At the transition-state theory on r2SCAN+rVV10 level, the reaction Hf(NMe2)4 → C8H23HfN4* + H* (by C-H scission; Hf(NMe2)4 = tetrakis(dimethylamido)hafnium) at a full inhibitor layer of acetylacetone (enol) (bound by Hacac → C5H7O2* + ½ H2; 2.7 per nm²) on clean (110) surface of tungsten (supercell area 1.48 nm², p_gas = 10 Pa) (remark: not checked against measurements; a product has no bond to the surface, and might desorb; an unconfirmed saddle; assumes that the H is carried off; with estimated vibrations) shows a log10(r_net / s⁻¹) per site at 150 °C, competing reactions neglected of -17.2, a log10(r_net / s⁻¹) per site at 250 °C, competing reactions neglected of -15.3 and a log10(r_net / s⁻¹) per site at 350 °C, competing reactions neglected of -13.9. According to r2SCAN, interstitial F next to interstitial H in wurtzite GaN (P63mc) (charge 0, Cs symmetry, local vibrational mode: the 3rd highest of 8, a bend or wag of H across its bond to N) (remark: may lie within the host's longitudinal optical band) has a proportion of the vibrational mode's kinetic energy localised on the hydrogen of the defect of 0.60, a mode kinetic energy fraction on N at 1.01 Å from the defect's H of 0.24 and an angle between the c axis and the displacement of the defect H atom of 89 degrees. At the DD-PBE0 on HSE06 geometries level, the O_i–Hf_Si pair in α-quartz SiO2 (charge -1, spin 1/2, about C1 symmetry, nucleus: Si with 4 O at 1.59 to 1.63 Å, 2.96 Å from the atom with the most spin) (remark: the isotropic part lacks core polarization) shows a ²⁹Si a_iso of 1.31 MHz and a ²⁹Si dipolar hyperfine coupling T (A∥ = a_iso + 2T) of -0.44 MHz. At the PBEsol (partly with r2SCAN force constants) + T-matrix and Boltzmann transport level, the point defect Cr_B in cubic BAs (defect density 1e20 cm-3, +1 charge state, 2 unpaired spins, electron-phonon scattering not included) (remark: the same calculation in r2SCAN missed its lab check on dopants that give free carriers; leaves out scattering by the defect's spin or reorientation; from a small supercell, whose images affect the defect strongly) shows a mean inverse phonon lifetime at 1.5 THz from the defect mass difference alone of 0.083 ns⁻¹, a mean inverse phonon lifetime at 2 THz from the defect mass difference alone of 0.30 ns⁻¹, a mean inverse phonon lifetime at 3 THz from the defect mass difference alone of 2.4 ns⁻¹, a mean inverse phonon lifetime at 4 THz from the defect mass difference alone of 16 ns⁻¹, a mean inverse phonon lifetime at 6 THz from the defect mass difference alone of 11 ns⁻¹ and a mean inverse phonon lifetime at 8 THz from the defect mass difference alone of 4.4 ns⁻¹.